DFT results

OFR2 gives a neutral Pt vacancy (V_Pt) (12-fold site) in CuPt3Sc2Si4 (space group #115) (40-atom simulation cell) a density of states within about 0.4 eV of the Fermi level of 0.430 states/eV per atom.

r2SCANh predicts that O1-NiO2 (space group P-3m1) has a calculated widest gap near the Fermi level of 2.269 eV and a calculated gap between filled and empty levels of 2.269 eV.